Computed values

With HSE06, we obtain for SrCo2SiGe (space group I4mm) (remark: doubtful: a missing or small moment may come from starting with too little spin, or none) an enthalpy of formation of -0.3 eV/atom.
With PBEsol, we obtain for trigonal In₆N₄PAs (space group #156) an enthalpy of formation of 0.1 eV/atom.
With LDA, we obtain for Ge3NO4F3 (space group R3) (remark: doubtful: it includes the strain energy of another functional's geometry) an enthalpy of formation of -1.5 eV/atom.
With PBEsol, we obtain for Hg3Zn3SSe5 (space group P3m1) an enthalpy of formation of -0.4 eV/atom.
With r²SCAN, we obtain for NbRuCoAl (space group F-43m) an enthalpy of formation of -0.6 eV/atom.
With PBEsol, we obtain for tetragonal AgZn₅ (space group #123) an enthalpy of formation of 0.0 eV/atom.
With PBEsol, we obtain for VMnPt4Al2 (space group P4mm) an enthalpy of formation of -0.7 eV/atom.
With r2SCAN+rVV10, we obtain for trigonal Zr₇W₆O₃₀ (space group #143) an enthalpy of formation of -2.9 eV/atom.
With LDA, we obtain for orthorhombic ordered Hf₀.₂₅Ti₀.₇₅Si (space group #47) (remark: doubtful: it includes the strain energy of another functional's geometry) an enthalpy of formation of -0.6 eV/atom.
Calculations on tetragonal AgYF₄ (space group #123) with PBEsol yield an enthalpy of formation of -3.0 eV/atom.
Calculations on trigonal Ba₂MgSb₂ (space group #164) with HSE06 yield an enthalpy of formation of -0.8 eV/atom.
With r²SCAN, we obtain for Pt3Cu2 (space group R-3m) an enthalpy of formation of -0.2 eV/atom.